First-principles data

Crystal, Space group, Method, Mean Bader basin volume V_Bader of Rb [Å^3], Mean Bader basin volume V_Bader of Sr [Å^3], Mean Bader basin volume V_Bader of I [Å^3], Mean Bader basin volume V_Bader of O [Å^3]
rhombohedral IO6RbSr2, R-3, r2SCAN meta-GGA, 23.8, 18.5, 8.4, 16.0